## Ti-site co-substituted SrTiO3 perovskite (1 Ga + 1 Ta, 8-f.u. cell), lowest arrangement found, stress-free, space group R3, pseudocubic axes a ≤ b ≤ c, single domain at 0 K and fixed strain
r2SCAN+rVV10 with PBEsol's Born charges and ε∞ results
remark: this method missed its lab check; functionals disagree over twofold along one direction; functionals disagree on whether it's polar; the cell is polar, so this may be a frozen ferroelectric's response; omits the quantum motion that keeps real SrTiO3 non-polar
lowest principal static dielectric constant: 233
middle principal value of the diagonalised static permittivity tensor: 268
maximum principal static relative permittivity: 268

## perovskite compound SrTiO3, (111) film clamped to the lattice of SrRuO3, space group R3c, pseudocubic axes a ≤ b ≤ c, single domain at 0 K and fixed strain
DFT-PBEsol results
remark: the same calculation in r2SCAN+rVV10 missed its lab check; functionals disagree over twofold along one direction; functionals disagree on whether it's polar; the cell is polar, so this may be a frozen ferroelectric's response; omits the quantum motion that keeps real SrTiO3 non-polar
lowest principal static dielectric constant: 146
middle principal value of the diagonalised static permittivity tensor: 304
maximum principal static relative permittivity: 332